Calculated properties

Within PET-OMAD-S (machine-learned potential), the neutral Cu vacancy (8-fold site) in YCu$_3$Al$_2$ (Cmmm, no. 65) (36-atom simulation cell, with respect to the elemental phases) is found to have a formation enthalpy of 1.31 eV. Within rev-vdW-DF2, an isolated sheet of tin ditelluride (R-3m, no. 166) (number of layers: 2) is found to have a work function of 5.21 eV. The (010) surface plane of Y$_2$IrSi (Amm2, no. 38) (10.3 Å thin film) was studied in GGA-PBEsol, where its surface energy equals 1.50 J/m². Within r2SCAN+rVV10, the neutral Ni vacancy (site 2 of 4) in La$_2$Ni$_9$Si (Cmmm, no. 65) (36-atom simulation cell, with respect to the elemental phases) is found to have a formation enthalpy of 1.73 eV. The neutral Al vacancy (site 1 of 2) in ordered Al$_2$Zr$_{0.5}$Ti$_{0.5}$O$_5$ (Amm2, no. 38) (48 atoms per supercell) was studied in LDA, where its total spin moment per cell equals 3 Bohr magnetons and its max. atomic spin moment m$_s$ equals 0.681 Bohr magnetons. Within r2SCAN+D3(BJ), Ta$_2$Nb$_2$Ru (C2/m, no. 12) is found to have a density of states N(E) averaged over approximately E$_F$ ± 0.4 eV of 0.595 states/eV per atom. The (110) surface of LiAlO2 (I41/amd) (9.6 Å film) was studied in LDA, where its theoretical energy gap equals 3.70 eV. Cr$_3$MoB$_4$ (Cm, no. 8) was studied in RPA@r2SCAN, where its CrB–MoB mixing energy (Cmcm endmembers as reference) equals 32.15 meV/atom.